First-principles data

Ag4TeO5 (I-4m2) | r2SCAN meta-GGA | modulus of elasticity in shear: 29 GPa | Young modulus: 77 GPa
nickel gallium arsenide Ni<sub>3</sub>GaAs<sub>3</sub> (Cm) | r2SCAN+rVV10 | formation energy per atom: -0.26 eV per atom